Compound  Theory  Remark  Gibbs free energy change on adsorption (harmonic) at 200 °C and 10 Pa [eV]  Gibbs free energy change on adsorption (harmonic) at 300 °C and 10 Pa [eV]  Gibbs free energy change on adsorption (harmonic) at 400 °C and 10 Pa [eV]
Al(N(CH3)2)2(CH3) adsorbed on Al-terminated Al3Ti(110)  RPBE//rev-vdW-DF2  the same calculation in rev-vdW-DF2 missed its lab check on binding energies  0.55  0.88  1.21